At the r2SCAN on r2SCAN+rVV10 geometries level, an N atom (in C2H7NSi; bonded to 2 C and Si) of the adsorbed product of the step N-H* + N-SiH(NMe2)2* → (N)2SiH(NMe2)* + HNMe2 (earlier: SiH(NMe2)3 binds at N-H and loses NMe2 as HNMe2) on β-Si3N4(0001) (6.0 NH2/nm², 6.0 NH/nm²) (adsorbed at an areal density of 0.67/nm²) (remark: the product may have lower forms) shows a Bader charge of N (ground state) of -1.56 e, a Bader charge of N (with the core hole, counting its charge) of -1.34 e and an adsorbate's gain of Bader electrons with the core hole (which overstates the charge transfer) of 0.18.
According to ωB97M-V without VV10//ωB97X-D3(BJ), gaseous GaMe3(OH2) (name: aquatrimethylgallium) (remark: not checked against measurements) has a mean static electronic polarizability of 11.6 Å³.
According to r2SCAN with HSE06 band edges, an antimony atom occupying a hafnium lattice site in HfZrO4 [#65] (remark: such peaks were too low in GaN; this method missed its lab check on levels) has an emission peak if radiative (hole capture at charge -1) of 1.87 eV.
At the CCSD(T)//ωB97X-D3(BJ) level, the gas-phase dissociative ionization e⁻ + AlCl2(OMe) → AlCl(OMe) + Cl⁺ + 2 e⁻ (remark: not checked against measurements) shows a thermochemical threshold energy at 0 K of 17.94 eV.
At the PBEsol ΔSCF on r2SCAN geometries level, a germanium atom occupying an arsenic lattice site in GaAs (charge -1, atom: Ga with 1 Ge at 2.40 Å and 3 As at 2.47 Å, 2.4 Å from the defect) (remark: such values missed their lab check, which had only other elements; one k-point can split like atoms by about 0.3 eV) shows a core-level Ga 2p binding-energy shift (relative to the perfect crystal) of -0.55 eV.
According to PBEsol ΔSCF on HSE06 geometries, an O atom (bonded to 2 Al at 1.80 to 1.88 Å and 1 Zn at 1.90 Å; 2.8 Å from the defect's centre; 0.1 Å into the amorphous InGaZn4O7 from the interface) at C on O's site with added H (charge +4; spin moment 1 μB; 1.6 Å into the amorphous InGaZn4O7 from the interface) in a stack of amorphous InGaZn4O7 capped with amorphous Al2O3 (remark: atoms' shifts narrowly missed their lab check; one small model of the interface; includes a wider rearrangement of the stack; a lower structure may be missing) has an initial-state part of the O 1s shift (relative to the mean line inside the amorphous InGaZn4O7 without the defect) of -0.10 eV and a final-state (screening) part of the O 1s shift (relative to the mean line inside the amorphous InGaZn4O7 without the defect) of 0.90 eV.
At the r²SCAN level, a potassium atom occupying a magnesium lattice site in MgO shows a unpaired electrons (charge 0) of 1 and a unpaired electrons (charge -1) of 0.0.
According to r2SCAN+rVV10//rev-vdW-DF2, the NHNH/Rh(211) adsorption system (remark: the same calculation in rev-vdW-DF2 missed its lab check on binding energies; the slab's lower magnetic state isn't used) has a harmonic free energy of adsorption at 10 Pa (200 °C) of -1.66 eV, a harmonic free energy of adsorption at 10 Pa (300 °C) of -1.38 eV and a harmonic free energy of adsorption at 10 Pa (400 °C) of -1.11 eV.
At the HSE06 on r2SCAN+rVV10 geometries level, rock-salt GaN with 18.8% Ti substitution and 6.25% compensating cation vacancies (both per cation site) (stress-free, Ga36Ti9N48 SQS supercell, one configuration) (remark: not checked against measurements) shows a highest filled level relative to the wurtzite phase's (aligned at the anions) of -0.30 eV and a lowest empty level relative to the wurtzite phase's (aligned at the anions) of -0.96 eV.
According to PBEsol on rescaled r2SCAN geometries, a freestanding (001) thin film (t = 1.17 nm) of MoSi2 [#139] (9-atomic-layer slab, both surfaces Si-terminated, unrelaxed spacing of 1.29 Å to the subsurface Mo layer, ordered O adlayer (9.7 atoms/nm²) on the top surface, T = 300 K, transport along [110]) (remark: not checked against measurements; partly reconstructed from the ideal cut) has a ballistic conductance per width of 3.46 G₀/nm, a ballistic conductance per cross-sectional area of 0.229 ×10¹⁵ S/m², a ratio to the bulk's ballistic conductance per area of 1.89, a ratio to the bulk's conductivity (at the same constant relaxation time) of 1.33 and a ratio to the clean film's ballistic conductance (along the same crystal direction) of 0.883.
According to LAK + Boltzmann transport with a constant mean free path, ZrGe2 [#63] (geometry optimized at the r²SCAN level, axis convention c < a < b) (remark: the same calculation in r2SCAN missed its lab check; so anisotropic that a polycrystal's value can lie far from the mean) has an ordinary weak-field Hall coefficient at 295 K (negative if electron-like) (field along a) of -29.9 ×10⁻¹⁰ m³/C, an ordinary weak-field Hall coefficient at 295 K (negative if electron-like) (field along b) of -7.61 ×10⁻¹⁰ m³/C, an ordinary weak-field Hall coefficient at 295 K (negative if electron-like) (field along c) of -31.1 ×10⁻¹⁰ m³/C and an ordinary weak-field Hall coefficient at 295 K (negative if electron-like) (averaged over directions) of -22.9 ×10⁻¹⁰ m³/C.
At the r2SCAN with semicore states level, an O atom (bonded to 2 In and 2 Zn at 1.94 to 2.30 Å) in non-crystalline In-Zn oxide of metal composition In:Zn = 5:1 (quenched structure 1, no defects) (remark: such values missed their lab check; a learned potential made the glass) shows a quadrupole coupling C_Q of ¹⁷O of 1.82 MHz.
According to LC-ωPBE, a Si dangling bond bonded to two Si atoms and one Ge atom near the interface of a HfO2/SiO2 gate stack on strained Si0.5Ge0.5(001), Si0.5Ge0.5 at the in-plane lattice constant of Si (0.6 Å into the Si0.5Ge0.5 from interface 4, the lower (001) face of Si0.5Ge0.5 against SiO2, total charge 0, reaction: Si• + H2 → Si-H + H) (remark: one path at one site in one model; the released atom ends up bonded, not free; more than one step, with one saddle converged; the products have a lower arrangement; the same calculation in HSE06 missed its lab check) has a reverse barrier of 0.69 eV.
According to optB88-vdW//rev-vdW-DF2, transfer of one H atom from adsorbed cyclo[CH2CH2CH2CH2CH2CH2] to the surface, giving cyclo[CH2CH2CH2CH2CH2CH]*, on the silicon-terminated (110) facet of Mo5Si3 (remark: the same calculation in rev-vdW-DF2 missed its lab check; no saddle was found on the path) has an energy of the proposed path's top above the adsorbed reactant of 1.08 eV and an energy of the proposed path's top relative to the gas-phase reactant of 0.47 eV.
According to harmonic transition-state theory on rev-vdW-DF2, the surface reaction OSiO_ads → SiO_ads + O_ads on single-crystal Mo(110) (remark: this method missed its lab check on barriers) has a log10 of the forward rate constant in s⁻¹ (200 °C) of 10.9, a log10 of the forward rate constant in s⁻¹ (300 °C) of 11.3, a log10 of the forward rate constant in s⁻¹ (400 °C) of 11.5 and a log10 of the backward rate constant in s⁻¹ (300 °C, per site at unit coverages) of 6.3.
According to rev-vdW-DF2, CH3O adlayer on the Al/Sc-terminated Al3Sc(111) surface (surface cell area 1.16 nm²) (remark: the surface itself rearranges; at best metastable in rev-vdW-DF2) has a work function (11.2 per nm²) of 2.42 eV and a mean Bader charge per adsorbate (11.2 per nm²) of -0.86 e.
According to r2SCAN with HSE06 band edges, a chromium interstitial in monoclinic HfO2 (remark: a lower state may be missing; an unsure finite-size correction; such peaks were too low in GaN) has an emission peak if radiative (electron capture at charge +3) of 2.12 eV.
According to r2SCAN+rVV10//rev-vdW-DF2, scission of surface-bound CCC into surface-bound C2 and a carbon adatom on the Co/Si termination of CoSi(100) (remark: the same calculation in rev-vdW-DF2 missed its lab check; the slab's lower magnetic state isn't used) has an activation barrier from the adsorbed reactant of 1.26 eV.
At the ωB97M-V/SMD//B3LYP-D4 with no outer waters level, [Ru(NO3)3(H2O)3] in aqueous solution (octahedral, doublet, ligand bound by 3 O; ligand, in any protonation state: nitrate) shows an intrinsic atomic orbital charge on Ru of 1.37 e, a mean intrinsic atomic orbital charge per NO3 ligand of -0.65 e, a mean intrinsic atomic orbital charge per water ligand of 0.19 e, an intrinsic atomic orbital charge on the most positive H of 0.454 e and a spin population on Ru of 0.90.
At the PBEsol + Boltzmann transport with a constant relaxation time level, LuSi [#63] (geometry optimized at the r²SCAN level, axis convention c < a < b) (remark: the same calculation in r2SCAN missed its lab check on Hall coefficients for a constant mean free path; so anisotropic that a polycrystal's value can lie far from the mean) shows an ordinary weak-field Hall coefficient at 295 K (negative if electron-like) (field along a) of 0.614 ×10⁻¹⁰ m³/C, an ordinary weak-field Hall coefficient at 295 K (negative if electron-like) (field along b) of 2.79 ×10⁻¹⁰ m³/C, an ordinary weak-field Hall coefficient at 295 K (negative if electron-like) (field along c) of 5.46 ×10⁻¹⁰ m³/C and an ordinary weak-field Hall coefficient at 295 K (negative if electron-like) (averaged over directions) of 2.96 ×10⁻¹⁰ m³/C.
According to r²SCAN, an excess Rb atom in non-crystalline InGaZnO4 (q = +1, average of the lowest-energy sites of the cells) (remark: this method missed its lab check; a learned potential made the glass) has a distance from Rb to its nearest atom of 2.58 Å.
According to PBEsol, the band of the Si-H stretch of SiH2 bonded to two Si (the higher in wavenumber of 2 such; one mode per cell) at the reacting site before the step Cl* + H* → HCl(g) (with both atoms from the first of two neighbouring top atoms that aren't dimerised (SiH-Cl and SiH-H); each site atom also has an outer H) on otherwise H-terminated Si(001)-2×1 (cell area 2.4 nm²) (remark: not checked against measurements; rough, from few k-points) has an infrared intensity (per cell, summed over both in-plane directions) of 4.3 km/mol.
At the r²SCAN level, Ta substitution for Al at the (101)[010] symmetric tilt GB in CuAl2 (θ phase) (Γ = 1/0.92 atoms/nm²) (remark: not checked against measurements; a lower structure of the clean boundary exists) shows a segregation energy from a substitutional site in bulk CuAl2 (negative if bound) (most stable site) of -0.14 eV.
According to LDA on r2SCAN+rVV10 geometries, a free-standing (100) film of 8 cation layers cut from anatase (I41/amd) TiO2 (2×1 cell, with 2 × (O replaced by 2 F) on each face per 72 Å² cell) (remark: not checked against measurements; these methods wrongly put other TiO2 phases below rutile) has an energy relative to the bulk rutile (P42/mnm) phase and free HF and H2O at 0 K of 5.7 meV per cation and an energy of the crystal that it was cut from relative to the bulk rutile (P42/mnm) phase of -35.8 meV per cation.